Simulation summary

Compound	Symmetry	System	Method	Remark	Result
orthorhombic Al<sub>2</sub>Fe<sub>3</sub>Si<sub>4</sub>	Cmcm	hole-type charge carriers	r2SCAN with spin–orbit coupling	The undoped crystal's own electrons and holes change the coefficient by 10 μV/K or more up to 10²¹ per cm³ at 300 K, up to 10²¹ at 600 K and up to 10²¹ at 900 K, and the second set's often at heavier doping and lower temperature too. Those values hang on the overlap, and on giving electrons and holes the same relaxation time	Seebeck coefficient at 300 K and a carrier concentration of 1e+18 cm⁻³ 0 μV/K; Seebeck coefficient at 300 K and a carrier concentration of 1e+19 cm⁻³ 0 μV/K; Seebeck coefficient at 300 K and a carrier concentration of 1e+20 cm⁻³ 0 μV/K; Seebeck coefficient at 300 K and a carrier concentration of 1e+21 cm⁻³ 0 μV/K
monoclinic Sr<sub>3</sub>Si<sub>2</sub>As<sub>4</sub>	C2/c	CB electrons	HSE06 with spin–orbit coupling	-	Seebeck coefficient at 300 K and a carrier concentration of 1e+18 cm⁻³ -434 μV/K; Seebeck coefficient at 300 K and a carrier concentration of 1e+19 cm⁻³ -242 μV/K; Seebeck coefficient at 300 K and a carrier concentration of 1e+20 cm⁻³ -99 μV/K; Seebeck coefficient at 300 K and a carrier concentration of 1e+21 cm⁻³ -34 μV/K
triclinic SnTi<sub>4</sub>O<sub>10</sub>	P-1	CB electrons	r2SCAN with spin–orbit coupling	-	Seebeck coefficient at 300 K and a carrier concentration of 1e+18 cm⁻³ -596 μV/K; Seebeck coefficient at 300 K and a carrier concentration of 1e+19 cm⁻³ -400 μV/K; Seebeck coefficient at 300 K and a carrier concentration of 1e+20 cm⁻³ -217 μV/K; Seebeck coefficient at 300 K and a carrier concentration of 1e+21 cm⁻³ -82 μV/K
orthorhombic Sr<sub>3</sub>As<sub>4</sub>	Fdd2	CB electrons	HSE06 with spin–orbit coupling	-	Seebeck coefficient at 300 K and a carrier concentration of 1e+18 cm⁻³ -415 μV/K; Seebeck coefficient at 300 K and a carrier concentration of 1e+19 cm⁻³ -245 μV/K; Seebeck coefficient at 300 K and a carrier concentration of 1e+20 cm⁻³ -142 μV/K; Seebeck coefficient at 300 K and a carrier concentration of 1e+21 cm⁻³ -40 μV/K
orthorhombic vanadia	Pnma	hole-type charge carriers	r2SCAN with spin–orbit coupling	-	Seebeck coefficient at 300 K and a carrier concentration of 1e+18 cm⁻³ 746 μV/K; Seebeck coefficient at 300 K and a carrier concentration of 1e+19 cm⁻³ 547 μV/K; Seebeck coefficient at 300 K and a carrier concentration of 1e+20 cm⁻³ 350 μV/K; Seebeck coefficient at 300 K and a carrier concentration of 1e+21 cm⁻³ 159 μV/K
tetragonal Hg<sub>2</sub>GeSiP<sub>4</sub>	I-4	hole-type charge carriers	r2SCAN with spin–orbit coupling	The undoped crystal's own electrons and holes change the coefficient by 10 μV/K or more up to 10¹⁸ per cm³ at 900 K, and the second set's often at heavier doping and lower temperature too. Those values hang on the gap, and on giving electrons and holes the same relaxation time. r2SCAN usually makes a gap too narrow. HSE06 gives these bands a gap of 1.43 eV	Seebeck coefficient at 300 K and a carrier concentration of 1e+18 cm⁻³ 396 μV/K; Seebeck coefficient at 300 K and a carrier concentration of 1e+19 cm⁻³ 226 μV/K; Seebeck coefficient at 300 K and a carrier concentration of 1e+20 cm⁻³ 125 μV/K; Seebeck coefficient at 300 K and a carrier concentration of 1e+21 cm⁻³ 55 μV/K
dittmarite-type KMgPO<sub>4</sub>·H<sub>2</sub>O	-	CB electrons	HSE06 with spin–orbit coupling	-	Seebeck coefficient at 300 K and a carrier concentration of 1e+18 cm⁻³ -398 μV/K; Seebeck coefficient at 300 K and a carrier concentration of 1e+19 cm⁻³ -208 μV/K; Seebeck coefficient at 300 K and a carrier concentration of 1e+20 cm⁻³ -66 μV/K
tetragonal BeHg<sub>4</sub>Se<sub>5</sub>	I-4	hole-type charge carriers	r2SCAN with spin–orbit coupling	The undoped crystal's own electrons and holes change the coefficient by 10 μV/K or more up to 10¹⁹ per cm³ at 300 K, up to 10¹⁹ at 600 K and up to 10²⁰ at 900 K, and the second set's often at heavier doping and lower temperature too. Those values, of which some even have their sign reversed, hang on the gap, and on giving electrons and holes the same relaxation time. r2SCAN usually makes a gap too narrow. HSE06 gives these bands a gap of 0.50 eV	Seebeck coefficient at 300 K and a carrier concentration of 1e+18 cm⁻³ 23 μV/K; Seebeck coefficient at 300 K and a carrier concentration of 1e+19 cm⁻³ 281 μV/K; Seebeck coefficient at 300 K and a carrier concentration of 1e+20 cm⁻³ 132 μV/K; Seebeck coefficient at 300 K and a carrier concentration of 1e+21 cm⁻³ 51 μV/K
triclinic RbC<sub>2</sub>N<sub>7</sub>O<sub>6</sub>	P-1	CB electrons	HSE06 with spin–orbit coupling	The electrons are so heavy that they may hop rather than move in bands, which the calculation assumes	Seebeck coefficient at 300 K and a carrier concentration of 1e+18 cm⁻³ -718 μV/K; Seebeck coefficient at 300 K and a carrier concentration of 1e+19 cm⁻³ -520 μV/K; Seebeck coefficient at 300 K and a carrier concentration of 1e+20 cm⁻³ -321 μV/K; Seebeck coefficient at 300 K and a carrier concentration of 1e+21 cm⁻³ -113 μV/K
rhombohedral As<sub>2</sub>Te<sub>2</sub>S	R-3m	hole-type charge carriers	HSE06 with spin–orbit coupling	-	Seebeck coefficient at 300 K and a carrier concentration of 1e+18 cm⁻³ 572 μV/K; Seebeck coefficient at 300 K and a carrier concentration of 1e+19 cm⁻³ 375 μV/K; Seebeck coefficient at 300 K and a carrier concentration of 1e+20 cm⁻³ 190 μV/K; Seebeck coefficient at 300 K and a carrier concentration of 1e+21 cm⁻³ 65 μV/K
MgAuO2	Cmmm	holes	HSE06 with spin–orbit coupling	-	Seebeck coefficient at 300 K and a carrier concentration of 1e+18 cm⁻³ 390 μV/K; Seebeck coefficient at 300 K and a carrier concentration of 1e+19 cm⁻³ 201 μV/K; Seebeck coefficient at 300 K and a carrier concentration of 1e+20 cm⁻³ 64 μV/K
HfTiS6	Pm	holes	r2SCAN with spin–orbit coupling	The undoped crystal's own electrons and holes change the coefficient by 10 μV/K or more up to 10¹⁹ per cm³ at 900 K, and the second set's often at heavier doping and lower temperature too. Those values hang on the gap, and on giving electrons and holes the same relaxation time. r2SCAN usually makes a gap too narrow. HSE06 gives these bands a gap of 1.46 eV	Seebeck coefficient at 300 K and a carrier concentration of 1e+18 cm⁻³ 563 μV/K; Seebeck coefficient at 300 K and a carrier concentration of 1e+19 cm⁻³ 366 μV/K; Seebeck coefficient at 300 K and a carrier concentration of 1e+20 cm⁻³ 183 μV/K; Seebeck coefficient at 300 K and a carrier concentration of 1e+21 cm⁻³ 66 μV/K
rhombohedral AlZnAsSe	R3m	hole-type charge carriers	r2SCAN with spin–orbit coupling	-	Seebeck coefficient at 300 K and a carrier concentration of 1e+18 cm⁻³ 436 μV/K; Seebeck coefficient at 300 K and a carrier concentration of 1e+19 cm⁻³ 253 μV/K; Seebeck coefficient at 300 K and a carrier concentration of 1e+20 cm⁻³ 124 μV/K; Seebeck coefficient at 300 K and a carrier concentration of 1e+21 cm⁻³ 48 μV/K
perovskite calcium hafnium oxide	-	hole-type charge carriers	r2SCAN with spin–orbit coupling	-	Seebeck coefficient at 300 K and a carrier concentration of 1e+18 cm⁻³ 605 μV/K; Seebeck coefficient at 300 K and a carrier concentration of 1e+19 cm⁻³ 409 μV/K; Seebeck coefficient at 300 K and a carrier concentration of 1e+20 cm⁻³ 229 μV/K; Seebeck coefficient at 300 K and a carrier concentration of 1e+21 cm⁻³ 100 μV/K
Ge3Si13	P1	electrons	r2SCAN with spin–orbit coupling	The undoped crystal's own electrons and holes change the coefficient by 10 μV/K or more up to 10¹⁹ per cm³ at 900 K, and the second set's often at heavier doping and lower temperature too. Those values hang on the gap, and on giving electrons and holes the same relaxation time. r2SCAN usually makes a gap too narrow. HSE06 gives these bands a gap of 1.06 eV	Seebeck coefficient at 300 K and a carrier concentration of 1e+18 cm⁻³ -505 μV/K; Seebeck coefficient at 300 K and a carrier concentration of 1e+19 cm⁻³ -309 μV/K; Seebeck coefficient at 300 K and a carrier concentration of 1e+20 cm⁻³ -133 μV/K; Seebeck coefficient at 300 K and a carrier concentration of 1e+21 cm⁻³ -42 μV/K
orthorhombic NbAgCs<sub>2</sub>S<sub>4</sub>	Fddd	hole-type charge carriers	HSE06 with spin–orbit coupling	-	Seebeck coefficient at 300 K and a carrier concentration of 1e+18 cm⁻³ 688 μV/K; Seebeck coefficient at 300 K and a carrier concentration of 1e+19 cm⁻³ 490 μV/K; Seebeck coefficient at 300 K and a carrier concentration of 1e+20 cm⁻³ 293 μV/K; Seebeck coefficient at 300 K and a carrier concentration of 1e+21 cm⁻³ 103 μV/K
triclinic Nb<sub>4</sub>MgO<sub>10</sub>	P1	hole-type charge carriers	HSE06 with spin–orbit coupling	-	Seebeck coefficient at 300 K and a carrier concentration of 1e+18 cm⁻³ 690 μV/K; Seebeck coefficient at 300 K and a carrier concentration of 1e+19 cm⁻³ 492 μV/K; Seebeck coefficient at 300 K and a carrier concentration of 1e+20 cm⁻³ 296 μV/K; Seebeck coefficient at 300 K and a carrier concentration of 1e+21 cm⁻³ 118 μV/K
orthorhombic CrMg<sub>2</sub>SrN<sub>4</sub>	Pmn2<sub>1</sub>	CB electrons	HSE06 with spin–orbit coupling	-	Seebeck coefficient at 300 K and a carrier concentration of 1e+18 cm⁻³ -723 μV/K; Seebeck coefficient at 300 K and a carrier concentration of 1e+19 cm⁻³ -525 μV/K; Seebeck coefficient at 300 K and a carrier concentration of 1e+20 cm⁻³ -328 μV/K; Seebeck coefficient at 300 K and a carrier concentration of 1e+21 cm⁻³ -141 μV/K
tetragonal CdMgSi<sub>2</sub>P<sub>4</sub>	I-4	hole-type charge carriers	r2SCAN with spin–orbit coupling	-	Seebeck coefficient at 300 K and a carrier concentration of 1e+18 cm⁻³ 534 μV/K; Seebeck coefficient at 300 K and a carrier concentration of 1e+19 cm⁻³ 354 μV/K; Seebeck coefficient at 300 K and a carrier concentration of 1e+20 cm⁻³ 231 μV/K; Seebeck coefficient at 300 K and a carrier concentration of 1e+21 cm⁻³ 115 μV/K
rock-salt calcium sulphide	Fm-3m	CB electrons	r2SCAN with spin–orbit coupling	-	Seebeck coefficient at 300 K and a carrier concentration of 1e+18 cm⁻³ -502 μV/K; Seebeck coefficient at 300 K and a carrier concentration of 1e+19 cm⁻³ -306 μV/K; Seebeck coefficient at 300 K and a carrier concentration of 1e+20 cm⁻³ -130 μV/K; Seebeck coefficient at 300 K and a carrier concentration of 1e+21 cm⁻³ -33 μV/K
orthorhombic Mo<sub>3</sub>Sc<sub>2</sub>Si<sub>4</sub>	Pnma	CB electrons	r2SCAN with spin–orbit coupling	The undoped crystal's own electrons and holes change the coefficient by 10 μV/K or more up to 10²¹ per cm³ at 300 K, up to 10²¹ at 600 K and up to 10²¹ at 900 K, and the second set's often at heavier doping and lower temperature too. Those values, of which some even have their sign reversed, hang on the overlap, and on giving electrons and holes the same relaxation time. HSE06 gives these bands no gap	Seebeck coefficient at 300 K and a carrier concentration of 1e+18 cm⁻³ 10 μV/K; Seebeck coefficient at 300 K and a carrier concentration of 1e+19 cm⁻³ 9 μV/K; Seebeck coefficient at 300 K and a carrier concentration of 1e+20 cm⁻³ -4 μV/K; Seebeck coefficient at 300 K and a carrier concentration of 1e+21 cm⁻³ -59 μV/K
tetragonal ZnSrAsF	P4/nmm	hole-type charge carriers	HSE06 with spin–orbit coupling	-	Seebeck coefficient at 300 K and a carrier concentration of 1e+18 cm⁻³ 510 μV/K; Seebeck coefficient at 300 K and a carrier concentration of 1e+19 cm⁻³ 316 μV/K; Seebeck coefficient at 300 K and a carrier concentration of 1e+20 cm⁻³ 157 μV/K; Seebeck coefficient at 300 K and a carrier concentration of 1e+21 cm⁻³ 52 μV/K
orthorhombic Y<sub>2</sub>Se<sub>2</sub>S	Cmcm	CB electrons	r2SCAN with spin–orbit coupling	The undoped crystal's own electrons and holes change the coefficient by 10 μV/K or more up to 10¹⁸ per cm³ at 900 K, and the second set's often at heavier doping and lower temperature too. Those values hang on the gap, and on giving electrons and holes the same relaxation time. r2SCAN usually makes a gap too narrow. HSE06 gives these bands a gap of 1.27 eV	Seebeck coefficient at 300 K and a carrier concentration of 1e+18 cm⁻³ -425 μV/K; Seebeck coefficient at 300 K and a carrier concentration of 1e+19 cm⁻³ -233 μV/K; Seebeck coefficient at 300 K and a carrier concentration of 1e+20 cm⁻³ -79 μV/K
hexagonal GaCa<sub>6</sub>N<sub>5</sub>	P6<sub>3</sub>/mcm	hole-type charge carriers	r2SCAN with spin–orbit coupling	The undoped crystal's own electrons and holes change the coefficient by 10 μV/K or more up to 10¹⁹ per cm³ at 900 K, and the second set's often at heavier doping and lower temperature too. Those values, of which some even have their sign reversed, hang on the gap, and on giving electrons and holes the same relaxation time. r2SCAN usually makes a gap too narrow. HSE06 gives these bands a gap of 1.63 eV	Seebeck coefficient at 300 K and a carrier concentration of 1e+18 cm⁻³ 692 μV/K; Seebeck coefficient at 300 K and a carrier concentration of 1e+19 cm⁻³ 494 μV/K; Seebeck coefficient at 300 K and a carrier concentration of 1e+20 cm⁻³ 300 μV/K; Seebeck coefficient at 300 K and a carrier concentration of 1e+21 cm⁻³ 130 μV/K
triclinic SrB<sub>4</sub>O<sub>6</sub>F<sub>2</sub>	P-1	CB electrons	HSE06 with spin–orbit coupling	-	Seebeck coefficient at 300 K and a carrier concentration of 1e+18 cm⁻³ -438 μV/K; Seebeck coefficient at 300 K and a carrier concentration of 1e+19 cm⁻³ -244 μV/K; Seebeck coefficient at 300 K and a carrier concentration of 1e+20 cm⁻³ -86 μV/K
tetragonal Al<sub>2</sub>SiO	I-42d	hole-type charge carriers	r2SCAN with spin–orbit coupling	The undoped crystal's own electrons and holes change the coefficient by 10 μV/K or more up to 10²⁰ per cm³ at 300 K, up to 10²¹ at 600 K and up to 10²¹ at 900 K, and the second set's often at heavier doping and lower temperature too. Those values hang on the overlap, and on giving electrons and holes the same relaxation time. r2SCAN can close a real gap. HSE06 gives these bands no gap	Seebeck coefficient at 300 K and a carrier concentration of 1e+18 cm⁻³ 18 μV/K; Seebeck coefficient at 300 K and a carrier concentration of 1e+19 cm⁻³ 19 μV/K; Seebeck coefficient at 300 K and a carrier concentration of 1e+20 cm⁻³ 22 μV/K; Seebeck coefficient at 300 K and a carrier concentration of 1e+21 cm⁻³ 25 μV/K
monoclinic SnCdCu<sub>2</sub>Se<sub>3</sub>S	Cm	CB electrons	r2SCAN with spin–orbit coupling	The undoped crystal's own electrons and holes change the coefficient by 10 μV/K or more up to 10¹⁸ per cm³ at 300 K, up to 10¹⁹ at 600 K and up to 10¹⁹ at 900 K, and the second set's often at heavier doping and lower temperature too. Those values hang on the gap, and on giving electrons and holes the same relaxation time. r2SCAN usually makes a gap too narrow. HSE06 gives these bands a gap of 0.71 eV	Seebeck coefficient at 300 K and a carrier concentration of 1e+18 cm⁻³ -109 μV/K; Seebeck coefficient at 300 K and a carrier concentration of 1e+19 cm⁻³ -56 μV/K
natisite-type TiNa<sub>2</sub>GeO<sub>5</sub>	-	hole-type charge carriers	r2SCAN with spin–orbit coupling	-	Seebeck coefficient at 300 K and a carrier concentration of 1e+18 cm⁻³ 678 μV/K; Seebeck coefficient at 300 K and a carrier concentration of 1e+19 cm⁻³ 480 μV/K; Seebeck coefficient at 300 K and a carrier concentration of 1e+20 cm⁻³ 283 μV/K; Seebeck coefficient at 300 K and a carrier concentration of 1e+21 cm⁻³ 94 μV/K
orthorhombic Mg<sub>2</sub>AsN<sub>3</sub>	Cmc2<sub>1</sub>	hole-type charge carriers	HSE06 with spin–orbit coupling	-	Seebeck coefficient at 300 K and a carrier concentration of 1e+18 cm⁻³ 630 μV/K; Seebeck coefficient at 300 K and a carrier concentration of 1e+19 cm⁻³ 432 μV/K; Seebeck coefficient at 300 K and a carrier concentration of 1e+20 cm⁻³ 241 μV/K; Seebeck coefficient at 300 K and a carrier concentration of 1e+21 cm⁻³ 99 μV/K
monoclinic SnAg<sub>2</sub>BaSe<sub>2</sub>S<sub>2</sub>	C2	CB electrons	r2SCAN with spin–orbit coupling	The undoped crystal's own electrons and holes change the coefficient by 10 μV/K or more up to 10¹⁸ per cm³ at 900 K, and the second set's often at heavier doping and lower temperature too. Those values hang on the gap, and on giving electrons and holes the same relaxation time. r2SCAN usually makes a gap too narrow. HSE06 gives these bands a gap of 1.14 eV	Seebeck coefficient at 300 K and a carrier concentration of 1e+18 cm⁻³ -340 μV/K; Seebeck coefficient at 300 K and a carrier concentration of 1e+19 cm⁻³ -158 μV/K; Seebeck coefficient at 300 K and a carrier concentration of 1e+20 cm⁻³ -44 μV/K
trigonal Sn<sub>3</sub>As<sub>2</sub>S<sub>6</sub>	P-3	CB electrons	r2SCAN with spin–orbit coupling	The undoped crystal's own electrons and holes change the coefficient by 10 μV/K or more up to 10¹⁹ per cm³ at 600 K and up to 10¹⁹ at 900 K, and the second set's often at heavier doping and lower temperature too. Those values, of which some even have their sign reversed, hang on the gap, and on giving electrons and holes the same relaxation time. r2SCAN usually makes a gap too narrow. HSE06 gives these bands a gap of 0.76 eV	Seebeck coefficient at 300 K and a carrier concentration of 1e+18 cm⁻³ -647 μV/K; Seebeck coefficient at 300 K and a carrier concentration of 1e+19 cm⁻³ -449 μV/K; Seebeck coefficient at 300 K and a carrier concentration of 1e+20 cm⁻³ -257 μV/K; Seebeck coefficient at 300 K and a carrier concentration of 1e+21 cm⁻³ -91 μV/K
BaAu2SnS4	I222	holes	r2SCAN with spin–orbit coupling	The undoped crystal's own electrons and holes change the coefficient by 10 μV/K or more up to 10¹⁸ per cm³ at 900 K, and the second set's often at heavier doping and lower temperature too. Those values hang on the gap, and on giving electrons and holes the same relaxation time. r2SCAN usually makes a gap too narrow. HSE06 gives these bands a gap of 1.46 eV	Seebeck coefficient at 300 K and a carrier concentration of 1e+18 cm⁻³ 448 μV/K; Seebeck coefficient at 300 K and a carrier concentration of 1e+19 cm⁻³ 254 μV/K; Seebeck coefficient at 300 K and a carrier concentration of 1e+20 cm⁻³ 90 μV/K; Seebeck coefficient at 300 K and a carrier concentration of 1e+21 cm⁻³ 19 μV/K